t-hafnium(IV) oxide, (100) slab, 10.8 Å thick layer
functional: LDA
electron affinity: 2.5 eV
lab value: HfO2 (phase not stated): electron affinity = 2.5 eV

GaAl2As3 [Imm2], (100) surface, 8.1 Å film
functional: GGA-PBE
electron affinity: 4.1 eV

AlAs2In2Sb [Imm2], (010) slab, 8.7 Å thick layer
functional: r²SCAN
electron affinity: 4.0 eV

AsGaIn3N3 [P3m1], (11-20) slab, 3.6 Å thick layer
functional: GGA-PBEsol
electron affinity: 4.0 eV

BiSb5Se9, nanosheet
functional: HSE06+D3(BJ)
electron affinity: 4.7 eV

GeS4Sc2 [I-4m2], (100) slab, 7.8 Å thick layer
functional: GGA-PBE
electron affinity: 4.0 eV

AlSb, (110) film, about 13 Å thick
functional: GGA-PBE
electron affinity: 4.2 eV

HfSSe [Cm], sheet, 2 layers
functional: GGA-PBEsol
electron affinity: 5.1 eV